PET-OMat-S+D3(BJ) (machine-learned potential) predicts that triclinic ZrSe₂I₂ (space group P1̄, triclinic) has a G_VRH of 12.33 GPa, a Hill-averaged Young's modulus of 30.66 GPa and a νH of 0.243. HSE06+BSE gives AlGa3Ge2O10 (space group Cm) a 589 nm refractive index with excitonic contributions included of 1.944. PET-OMat-S (machine-learned potential) gives a lead dopant on a silver site (Pb_Ag) in hexagonal SrMg₉Ag₂ (space group P6/mmm, hexagonal) (1 out of 12) an energy of substitution of 0.4 eV. HISS predicts that Ga3Al2P4Sb (space group Cm) has a computed smallest valence-to-conduction band gap at the same k-point of 1.844 eV and a harmonic average of the effective mass of holes over crystal directions of 0.301 m_e. r²SCAN predicts that a carbon dopant on a germanium site (C_Ge) in trigonal ordered Hf₀.₅Ti₄.₅Ge₃ (space group P312, trigonal) (1 out of 12) has an energy of substitution of 2.0 eV. rev-vdW-DF2 predicts that W substituting for In in PdIn (space group Pm-3m) (1 in 16) has an electronic DOS in a window of about ±0.4 eV centered on the Fermi energy of 0.500 states/eV per atom. HSE06 gives the (110) surface of ReGaSi (space group P4/nmm) (6.7 Å film) (remark: doubtful: it includes the strain energy of another functional's geometry) an E_surf of 2.3 J m⁻². r²SCAN gives Ti substituting for Ca (next to 12 Al, 3 Ba and 1 Ca) in BaCa3Al8 (space group P3m1) (1 in 9) (remark: doubtful: it includes the strain energy of another functional's geometry) an energy of substitution of 1.4 eV. PBEsol gives monoclinic Ag₅Cu₂ (space group C2/m, monoclinic) an electronic DOS in a window of about ±0.2 eV centered on the Fermi energy of 0.271 states/eV per atom. LDA gives a neutral Sr vacancy in SrMg9Y2 (space group R-3m) (48-atom cell, from the pure elements) (remark: doubtful: it includes the strain energy of another functional's geometry) a ΔEf of 2.6 eV. HSE06 gives Tl substituting for Sn in Cd3SnSe4 (space group I-42m) (1 in 4) a computed largest gap near EF of 1.076 eV and a computed electronic gap between occupied and empty levels of 0.000 eV. r²SCAN predicts that the tetragonal HfMoSi₄(110) surface (space group P4/mmm, tetragonal) (9.1-Å-thick slab) has an E_surf of 1.8 J m⁻².